{"compound": "gas-phase abstraction Mo((CH3)3CN)2(N(CH3)2)2 + H → Mo((CH3)3CN)2(CH3NCH2)(N(CH3)2) + H2", "method": "ωB97X-D3(BJ)", "q_Hirshfeld(Mo) in product 1 [e]": 0.75, "length of the new H-H bond in the second product [Å]": 0.76, "order of the new H–H bond in the second reaction product from Mayer analysis": 1.00}